Simulation summary

At the PBEsol level, Al4CdP4S (space group R3m) shows a static dielectric constant κ of 10.4.

At the PBEsol level, CsGaTe2 (space group P4_2/m) (remark: without LO-TO splitting) shows a highest Γ-point phonon frequency of 235 cm^-1.

According to PBEsol, S2V (space group P6_3mc) has a net magnetization of 0.17 μB per atom.

According to r2SCAN, CuGaSeTe (space group I2_12_12_1) (remark: without LO-TO splitting) has a highest Γ-point phonon frequency of 222 cm^-1.